DFT results

compound  case  method  remark  result
(110) surface of silicon with every outermost atom terminated by a single hydrogen atom  etch step (*Si)(*SiH)2Si(OCH3) + HCl(g) → (*Si)(*SiH)SiCl(OCH3) + *SiH2 (HCl breaking the Si-Si chain bond), computational cell spanning 1.25 nm² in the surface plane  r2SCAN+rVV10  -  length of the new Si-Cl bond in the product 2.11 Å; length of the new Si-H bond in the product 1.50 Å
Si0.5Ge0.5(100)-(2×1), with one Cl on each dimer atom  etch step (*Ge)2SiCl2 + Cl2(g) → (*Ge)SiCl3 + *GeCl (Cl2 breaking the Si-Ge back bond; once the site has reacted with 1 Cl2), at the Si that starts bonded to Cl at 2.03, Cl at 2.09, Ge at 2.37 and Ge at 2.43 Å, whose 2.43 Å bond breaks, 1.22 nm² cell  r2SCAN+rVV10  includes the strain of a crowded layer; one random arrangement of the alloy  length of the new Si-Cl bond in the product 2.07 Å; length of the new Ge-Cl bond in the product 2.26 Å